First-principles data

amorphous SiOₓ with x = 1.5 (modelled as Si44O66), reaction Si-O + HCl → Si-Cl + H-O of one molecule with one Si-O bond, at one 1.63 Å bond picked as typical, with the attacked Si bonded to 3 O and 1 Si, and the leaving O to 2 Si at an angle of 146° to the bond / transition-state theory on r2SCAN+rVV10 (remark: not checked against measurements; the glass is a bond-switching model; rough, as the saddle's unstable mode wasn't resolved; the attacked bond doesn't fully break; no tunnelling or back reaction) / base-10 logarithm of the ZPE-inclusive rate prefactor in s⁻¹ at 25 °C: 11.6 / common logarithm of the rate constant in s⁻¹ at T = 400 °C, given a molecule neighboring the bond: 3.6 / common logarithm of the rate per bond in s⁻¹ at sorption equilibrium with 1 bar of gas at 400 °C: -5.5 / base-10 logarithm of the ZPE-inclusive rate prefactor in s⁻¹ at 400 °C: 12.2 / common logarithm of the rate constant in s⁻¹ at T = 900 °C, given a molecule neighboring the bond: 7.4 / common logarithm of the rate per bond in s⁻¹ at sorption equilibrium with 1 bar of gas at 900 °C: -0.9
hydrogenated amorphous silicon (a-Si:H) containing 10% hydrogen (H12Si108 supercell), reaction Si-Si + H2S → Si-SH + H-Si of one molecule with one Si-Si bond, at one 2.35 Å bond picked for a low transition state, with the attacked Si bonded to 4 Si, and the leaving Si to 4 Si at angles of 99°, 104° and 119° to the bond / transition-state theory on r2SCAN+rVV10 (remark: not checked against measurements; a learned potential made the glass; the highest of 2 saddles; no tunnelling or back reaction) / base-10 logarithm of the ZPE-inclusive rate prefactor in s⁻¹ at 25 °C: 14.5 / common logarithm of the rate constant in s⁻¹ at T = 400 °C, given a molecule neighboring the bond: 7.8 / base-10 logarithm of the ZPE-inclusive rate prefactor in s⁻¹ at 400 °C: 13.5 / common logarithm of the rate constant in s⁻¹ at T = 900 °C, given a molecule neighboring the bond: 10.0 / base-10 logarithm of the ZPE-inclusive rate prefactor in s⁻¹ at 900 °C: 13.2
methylated silica glass (SiCOH) with three Si atoms per methyl group (simulation cell Si30C10O55H30), reaction Si-O + HBr → Si-Br + H-O of one molecule with one Si-O bond, at one 1.61 Å bond picked as typical, with the attacked Si bonded to 4 O, and the leaving O to 2 Si at an angle of 138° to the bond / transition-state theory on r2SCAN+rVV10 (remark: not checked against measurements; the glass is a bond-switching model; rough, as the saddle's unstable mode wasn't resolved; no tunnelling or back reaction) / base-10 logarithm of the ZPE-inclusive rate prefactor in s⁻¹ at 25 °C: 10.1 / common logarithm of the rate constant in s⁻¹ at T = 400 °C, given a molecule neighboring the bond: -4.8 / common logarithm of the rate per bond in s⁻¹ at sorption equilibrium with 1 bar of gas at 400 °C: -8.6 / base-10 logarithm of the ZPE-inclusive rate prefactor in s⁻¹ at 400 °C: 10.8 / common logarithm of the rate constant in s⁻¹ at T = 900 °C, given a molecule neighboring the bond: 2.0 / common logarithm of the rate per bond in s⁻¹ at sorption equilibrium with 1 bar of gas at 900 °C: -2.8
vitreous Al2SiO5, reaction Si-O + HCl → Si-Cl + H-O of one molecule with one Si-O bond, at one 1.57 Å bond picked for a low transition state, with the attacked Si bonded to 4 O, and the leaving O to 1 Si and 1 Al at an angle of 134° to the bond / transition-state theory on r2SCAN+rVV10 (remark: not checked against measurements; a learned potential made the glass; other bonds change too; the attacked bond doesn't fully break; no tunnelling or back reaction) / base-10 logarithm of the ZPE-inclusive rate prefactor in s⁻¹ at 25 °C: 11.6 / base-10 logarithm of the ZPE-inclusive rate prefactor in s⁻¹ at 400 °C: 12.1 / base-10 logarithm of the ZPE-inclusive rate prefactor in s⁻¹ at 900 °C: 12.3
vitreous Zr2Al2O7, reaction Zr-O + NH3 → Zr-NH2 + H-O of one molecule with one Zr-O bond, at one 2.17 Å bond picked as typical, with the attacked Zr bonded to 7 O, and the leaving O to 1 Al and 2 Zr at angles of 97° and 107° to the bond / transition-state theory on r2SCAN+rVV10 (remark: not checked against measurements; a learned potential made the glass; other bonds change too; includes the molecule's move from another atom, where it may react more easily; rough, as the saddle's unstable mode wasn't resolved; the attacked bond doesn't fully break; no tunnelling or back reaction) / base-10 logarithm of the ZPE-inclusive rate prefactor in s⁻¹ at 25 °C: 14.3 / base-10 logarithm of the ZPE-inclusive rate prefactor in s⁻¹ at 400 °C: 13.4 / base-10 logarithm of the ZPE-inclusive rate prefactor in s⁻¹ at 900 °C: 13.2
vitreous Si4O5N2, reaction Si-O + HBr → Si-Br + H-O of one molecule with one Si-O bond, at one 1.64 Å bond picked for a low transition state and for a low product, with the attacked Si bonded to 3 O and 1 N, and the leaving O to 2 Si at an angle of 94° to the bond / transition-state theory on r2SCAN+rVV10 (remark: not checked against measurements; a learned potential made the glass; rough, as the saddle's unstable mode wasn't resolved; no tunnelling or back reaction) / base-10 logarithm of the ZPE-inclusive rate prefactor in s⁻¹ at 900 °C: 11.7
vitreous TeO2, reaction Te-O + H2O → Te-OH + H-O of one molecule with one Te-O bond, at one 2.02 Å bond picked as typical, with the attacked Te bonded to 4 O, and the leaving O to 2 Te at an angle of 119° to the bond / transition-state theory on r2SCAN+rVV10 (remark: not checked against measurements; a learned potential made the glass; the attacked bond doesn't fully break; no tunnelling or back reaction) / base-10 logarithm of the ZPE-inclusive rate prefactor in s⁻¹ at 900 °C: 13.6
amorphous GeS2, reaction S-S + CH3OH → S-OCH3 + H-S of one molecule with one S-S bond, at one 2.06 Å bond picked for a low transition state, with the attacked S bonded to 1 S and 1 Ge, and the leaving S to 1 S and 1 Ge at an angle of 100° to the bond / transition-state theory on r2SCAN+rVV10 (remark: not checked against measurements; a learned potential made the glass; other bonds change too; the highest of 2 saddles; a higher saddle may lie on the way; no tunnelling or back reaction) / base-10 logarithm of the ZPE-inclusive rate prefactor in s⁻¹ at 25 °C: 12.7 / common logarithm of the rate constant in s⁻¹ at T = 400 °C, given a molecule neighboring the bond: -10.3 / common logarithm of the rate per bond in s⁻¹ at sorption equilibrium with 1 bar of gas at 400 °C: -13.3 / base-10 logarithm of the ZPE-inclusive rate prefactor in s⁻¹ at 400 °C: 11.5 / common logarithm of the rate constant in s⁻¹ at T = 900 °C, given a molecule neighboring the bond: -1.4 / common logarithm of the rate per bond in s⁻¹ at sorption equilibrium with 1 bar of gas at 900 °C: -6.1
amorphous WO3, reaction W-O + HCl → W-Cl + H-O of one molecule with one W-O bond, at one 1.69 Å bond picked as typical, with the attacked W bonded to 5 O, and the leaving O to 1 W / transition-state theory on r2SCAN+rVV10 (remark: not checked against measurements; a learned potential made the glass; its cells are open ones, with large voids; the attacked bond doesn't fully break; no tunnelling or back reaction) / base-10 logarithm of the ZPE-inclusive rate prefactor in s⁻¹ at 25 °C: 13.3 / base-10 logarithm of the ZPE-inclusive rate prefactor in s⁻¹ at 400 °C: 12.7 / base-10 logarithm of the ZPE-inclusive rate prefactor in s⁻¹ at 900 °C: 12.5
vitreous MgSiO3, reaction Mg-O + NH3 → Mg-NH2 + H-O of one molecule with one Mg-O bond, at one 1.91 Å bond picked for a low transition state, with the attacked Mg bonded to 5 O, and the leaving O to 1 Si and 2 Mg at angles of 88° and 170° to the bond / transition-state theory on r2SCAN+rVV10 (remark: not checked against measurements; a learned potential made the glass; other bonds change too; includes the molecule's move from another atom, where it may react more easily; the attacked bond doesn't fully break; no tunnelling or back reaction) / base-10 logarithm of the ZPE-inclusive rate prefactor in s⁻¹ at 25 °C: 14.0 / base-10 logarithm of the ZPE-inclusive rate prefactor in s⁻¹ at 400 °C: 13.4 / base-10 logarithm of the ZPE-inclusive rate prefactor in s⁻¹ at 900 °C: 13.2
vitreous Hf2Si2O5N2, reaction Hf-N + HCl → Hf-Cl + H-N of one molecule with one Hf-N bond, at one 2.12 Å bond picked for a low transition state, with the attacked Hf bonded to 3 O and 2 N, and the leaving N to 1 Si and 2 Hf at angles of 99° and 135° to the bond / transition-state theory on r2SCAN+rVV10 (remark: not checked against measurements; a learned potential made the glass; the attacked bond doesn't fully break; no tunnelling or back reaction) / base-10 logarithm of the ZPE-inclusive rate prefactor in s⁻¹ at 25 °C: 13.6 / base-10 logarithm of the ZPE-inclusive rate prefactor in s⁻¹ at 400 °C: 13.0 / base-10 logarithm of the ZPE-inclusive rate prefactor in s⁻¹ at 900 °C: 12.8
amorphous hydrogenated silicon carbide (a-SiC:H) containing 42 at.% hydrogen (Si40C44H60 model), reaction Si-CH3 + CH3OH → Si-OCH3 + CH4 of one molecule with one Si-CH3 bond, at one 1.85 Å bond picked for a low transition state, with the attacked Si bonded to 4 C, and the leaving C to 3 H and 1 Si at angles of 105°, 111° and 116° to the bond / transition-state theory on r2SCAN+rVV10 (remark: not checked against measurements; the glass is a bond-switching model; no tunnelling or back reaction) / base-10 logarithm of the ZPE-inclusive rate prefactor in s⁻¹ at 900 °C: 13.4
vitreous Si2N2O, reaction Si-O + CH3OH → Si-OCH3 + H-O of one molecule with one Si-O bond, at one 1.64 Å bond picked as typical, with the attacked Si bonded to 1 O and 3 N, and the leaving O to 2 Si at an angle of 114° to the bond / transition-state theory on r2SCAN+rVV10 (remark: not checked against measurements; a learned potential made the glass; other bonds change too; includes the molecule's move from another atom, where it may react more easily; the attacked bond doesn't fully break; a higher saddle may lie on the way; no tunnelling or back reaction) / base-10 logarithm of the ZPE-inclusive rate prefactor in s⁻¹ at 25 °C: 15.1 / common logarithm of the rate constant in s⁻¹ at T = 400 °C, given a molecule neighboring the bond: 0.8 / base-10 logarithm of the ZPE-inclusive rate prefactor in s⁻¹ at 400 °C: 14.3 / common logarithm of the rate constant in s⁻¹ at T = 900 °C, given a molecule neighboring the bond: 6.4 / base-10 logarithm of the ZPE-inclusive rate prefactor in s⁻¹ at 900 °C: 14.1
vitreous GeSe, reaction Ge-Ge + HCl → Ge-Cl + H-Ge of one molecule with one Ge-Ge bond, at one 2.52 Å bond picked as typical, with the attacked Ge bonded to 4 Ge, and the leaving Ge to 2 Se and 2 Ge at angles of 85°, 114° and 120° to the bond / transition-state theory on r2SCAN+rVV10 (remark: not checked against measurements; a learned potential made the glass; other bonds change too; no tunnelling or back reaction) / base-10 logarithm of the ZPE-inclusive rate prefactor in s⁻¹ at 25 °C: 14.4 / common logarithm of the rate constant in s⁻¹ at T = 400 °C, given a molecule neighboring the bond: 3.7 / common logarithm of the rate per bond in s⁻¹ at sorption equilibrium with 1 bar of gas at 400 °C: -8.2 / base-10 logarithm of the ZPE-inclusive rate prefactor in s⁻¹ at 400 °C: 13.7 / common logarithm of the rate constant in s⁻¹ at T = 900 °C, given a molecule neighboring the bond: 7.8 / common logarithm of the rate per bond in s⁻¹ at sorption equilibrium with 1 bar of gas at 900 °C: -2.1
silicon-rich amorphous SiN:H network in which H makes up 13% of the atoms (Si52N56H16 cell), reaction Si-Si + NH3 → Si-NH2 + H-Si of one molecule with one Si-Si bond, at one 2.34 Å bond picked as typical, with the attacked Si bonded to 3 N and 1 Si, and the leaving Si to 2 N and 2 Si at angles of 98°, 118° and 121° to the bond / transition-state theory on r2SCAN+rVV10 (remark: not checked against measurements; the glass is a bond-switching model; other bonds change too; includes the molecule's move from another atom, where it may react more easily; leaves out any barrier to the bond's final parting; no tunnelling or back reaction) / base-10 logarithm of the ZPE-inclusive rate prefactor in s⁻¹ at 25 °C: 15.4 / common logarithm of the rate constant in s⁻¹ at T = 400 °C, given a molecule neighboring the bond: 3.7 / base-10 logarithm of the ZPE-inclusive rate prefactor in s⁻¹ at 400 °C: 13.8 / common logarithm of the rate constant in s⁻¹ at T = 900 °C, given a molecule neighboring the bond: 7.6 / base-10 logarithm of the ZPE-inclusive rate prefactor in s⁻¹ at 900 °C: 13.4
vitreous CaMgSi2O6, reaction Si-O + HF → Si-F + H-O of one molecule with one Si-O bond, at one 1.62 Å bond picked for a low transition state, with the attacked Si bonded to 4 O, and the leaving O to 1 Si and 2 Mg at angles of 110° and 120° to the bond / transition-state theory on r2SCAN+rVV10 (remark: not checked against measurements; a learned potential made the glass; other bonds change too; the highest of 2 saddles; includes the molecule's move from another atom, where it may react more easily; the attacked bond doesn't fully break; no tunnelling or back reaction) / base-10 logarithm of the ZPE-inclusive rate prefactor in s⁻¹ at 25 °C: 13.2 / base-10 logarithm of the ZPE-inclusive rate prefactor in s⁻¹ at 400 °C: 13.2 / base-10 logarithm of the ZPE-inclusive rate prefactor in s⁻¹ at 900 °C: 13.3
amorphous SiO_x network with stoichiometry x = 1.75 (represented by Si40O70), reaction Si-O + H2 → Si-H + H-O of one molecule with one Si-O bond, at one 1.61 Å bond picked as typical, with the attacked Si bonded to 4 O, and the leaving O to 2 Si at an angle of 123° to the bond / transition-state theory on r2SCAN+rVV10 (remark: not checked against measurements; the glass is a bond-switching model; the highest of 2 saddles; no tunnelling or back reaction) / base-10 logarithm of the ZPE-inclusive rate prefactor in s⁻¹ at 900 °C: 9.4
amorphous porous organosilicate (SiCOH) with a 2:3 molar ratio of methyl groups to silicon (Si27C18O45H54 structural model), reaction Si-O + CH3OH → Si-OCH3 + H-O of one molecule with one Si-O bond, at one 1.63 Å bond picked for a low product, with the attacked Si bonded to 3 O and 1 C, and the leaving O to 2 Si at an angle of 138° to the bond / transition-state theory on r2SCAN+rVV10 (remark: not checked against measurements; the glass is a bond-switching model; the highest of 2 saddles; a higher saddle may lie on the way; no tunnelling or back reaction) / base-10 logarithm of the ZPE-inclusive rate prefactor in s⁻¹ at 900 °C: 11.4
amorphous As2Se3, reaction Se-Se + HF → Se-F + H-Se of one molecule with one Se-Se bond, at one 2.33 Å bond picked as typical, with the attacked Se bonded to 1 Se and 1 As, and the leaving Se to 1 Se and 1 As at an angle of 103° to the bond / transition-state theory on r2SCAN+rVV10 (remark: not checked against measurements; a learned potential made the glass; the highest of 2 saddles; no tunnelling or back reaction) / base-10 logarithm of the ZPE-inclusive rate prefactor in s⁻¹ at 25 °C: 13.5 / common logarithm of the rate constant in s⁻¹ at T = 400 °C, given a molecule neighboring the bond: -4.8 / common logarithm of the rate per bond in s⁻¹ at sorption equilibrium with 1 bar of gas at 400 °C: -7.6 / base-10 logarithm of the ZPE-inclusive rate prefactor in s⁻¹ at 400 °C: 12.8 / common logarithm of the rate constant in s⁻¹ at T = 900 °C, given a molecule neighboring the bond: 2.5 / common logarithm of the rate per bond in s⁻¹ at sorption equilibrium with 1 bar of gas at 900 °C: -1.7
normal-density SiO2 continuous random network generated by bond switching, reaction Si-O + H2 → Si-H + H-O of one molecule with one Si-O bond, at one 1.62 Å bond picked as typical, with the attacked Si bonded to 4 O, and the leaving O to 2 Si at an angle of 127° to the bond / transition-state theory on r2SCAN+rVV10 (remark: not checked against measurements; the glass is a bond-switching model; no tunnelling or back reaction) / base-10 logarithm of the ZPE-inclusive rate prefactor in s⁻¹ at 25 °C: 10.5 / common logarithm of the rate constant in s⁻¹ at T = 400 °C, given a molecule neighboring the bond: -9.5 / common logarithm of the rate per bond in s⁻¹ at sorption equilibrium with 1 bar of gas at 400 °C: -14.1 / base-10 logarithm of the ZPE-inclusive rate prefactor in s⁻¹ at 400 °C: 10.5 / common logarithm of the rate constant in s⁻¹ at T = 900 °C, given a molecule neighboring the bond: -1.1 / common logarithm of the rate per bond in s⁻¹ at sorption equilibrium with 1 bar of gas at 900 °C: -5.3
amorphous hydrogenated carbon (a-C:H) containing 36 at.% hydrogen (C96H54 model), reaction C=C + NH3 → C(NH2)-CH of one molecule with one C=C bond, at one 1.35 Å bond picked as typical, with the attacked C bonded to 3 C, and the double bond's other C to 1 H and 2 C at angles of 120° and 124° to the bond / transition-state theory on r2SCAN+rVV10 (remark: not checked against measurements; the glass is a bond-switching model; no tunnelling or back reaction) / base-10 logarithm of the ZPE-inclusive rate prefactor in s⁻¹ at 900 °C: 9.5
silicon oxycarbide (amorphous, 9 at% C, 0 at% H, model formula Si42C10O64), reaction Si-C + H2S → Si-SH + H-C of one molecule with one Si-C bond, at one 1.94 Å bond picked for a low transition state, with the attacked Si bonded to 3 O and 1 C, and the leaving C to 4 Si at angles of 106°, 110° and 114° to the bond / transition-state theory on r2SCAN+rVV10 (remark: not checked against measurements; the glass is a bond-switching model; no tunnelling or back reaction) / base-10 logarithm of the ZPE-inclusive rate prefactor in s⁻¹ at 900 °C: 10.5